Calculations on TiV2H6 [I4/mmm, No. 139] with PBEsol yield a ΔH_f of -0.41 eV atom⁻¹.
With r2SCAN, we obtain for SrInGe [P6_3/mmc, No. 194] a ΔH_f of -0.58 eV atom⁻¹.
With HSE06, we obtain for Ag2MgF4 [Cmmm, No. 65] a ΔH_f of -2.17 eV atom⁻¹.
With PBE, we obtain for Cs2LiSbS4 [C2] a ΔH_f of -0.92 eV atom⁻¹.
Calculations on BaMg2As2 [I4/mmm, No. 139] with PBE yield a ΔH_f of -0.93 eV atom⁻¹.
With r2SCAN, we obtain for Rh2CdPb2 [P4/mbm, No. 127] a ΔH_f of -0.07 eV atom⁻¹.
With r²SCAN+rVV10, we obtain for RuPSe [P2_1/c, No. 14] a ΔH_f of -0.56 eV atom⁻¹.
Calculations on NaGeIO6 [P312, No. 149] with r2SCAN yield a ΔH_f of -1.13 eV atom⁻¹.
With r2SCAN, we obtain for Mn4RuB2P [I4/mcm, No. 140] a ΔH_f of -0.43 eV atom⁻¹.
Calculations on Ta4Ni3P [I4/mcm, No. 140] with PBE yield a ΔH_f of -0.27 eV atom⁻¹.
Calculations on PtPb2 [Pa-3, No. 205] with r2SCAN yield a ΔH_f of -0.19 eV atom⁻¹.
Calculations on LaGdBe2O5 [P-1, No. 2] with r2SCAN yield a ΔH_f of -3.34 eV atom⁻¹.
Calculations on C28P10OCl6 [P1] (no spin) with r²SCAN+rVV10 yield a ΔH_f of -0.20 eV atom⁻¹.
With r2SCAN, we obtain for TaRuP [P-62m, No. 189] a ΔH_f of -0.75 eV atom⁻¹.
Calculations on CdHfS3 [R-3, No. 148] with r²SCAN+rVV10 yield a ΔH_f of -1.36 eV atom⁻¹.
Calculations on SrRuSbF [P4/nmm, No. 129] with r2SCAN yield a ΔH_f of -1.91 eV atom⁻¹.
With r2SCAN, we obtain for BaMnBiSb [I4/mmm] a ΔH_f of -0.78 eV atom⁻¹.
With r²SCAN+U, we obtain for CsCrO2 [I-42d, No. 122] a ΔH_f of -1.84 eV atom⁻¹.
With r²SCAN+rVV10, we obtain for KDyS2 [R-3m, No. 166] a ΔH_f of -2.21 eV atom⁻¹.
Calculations on Li3LuBi2 [P-3m1, No. 164] with HSE06 yield a ΔH_f of -0.75 eV atom⁻¹.
Calculations on LiOH·2H2O [Cm, No. 8] with r²SCAN+rVV10 yield a ΔH_f of -1.24 eV atom⁻¹.
With r²SCAN+rVV10, we obtain for Rb2HgNiCl6 [P-3m1] a ΔH_f of -1.51 eV atom⁻¹.
With r2SCAN, we obtain for ZrTiCr2Ge2 [P-62m, No. 189] a ΔH_f of -0.49 eV atom⁻¹.
Calculations on SrPd2Ge2 [I4/mmm, No. 139] with r2SCAN yield a ΔH_f of -0.73 eV atom⁻¹.
With HSE06, we obtain for NaLiGeO3 [C2/m, No. 12] a ΔH_f of -1.88 eV atom⁻¹.
Calculations on Hg6Si3Te11 [P1, No. 1] (spin polarization neglected) with r2SCAN yield a ΔH_f of -0.11 eV atom⁻¹.
With r2SCAN, we obtain for Ti2ZnB2 [P4/mbm] a ΔH_f of -0.66 eV atom⁻¹.
With PBE, we obtain for LiCrVF6 [P4_2nm, No. 102] a ΔH_f of -2.70 eV atom⁻¹.
Calculations on BaBe2Sb2 [P-3m1, No. 164] with r2SCAN yield a ΔH_f of -0.40 eV atom⁻¹.
With r2SCAN, we obtain for Ta3WC2As2 [P3m1, No. 156] a ΔH_f of -0.44 eV atom⁻¹.
With r2SCAN, we obtain for Ba2Zn(BO3)2 [R-3m, No. 166] a ΔH_f of -2.72 eV atom⁻¹.
Calculations on Na3CuC4 [R32, No. 155] with r2SCAN yield a ΔH_f of 0.25 eV atom⁻¹.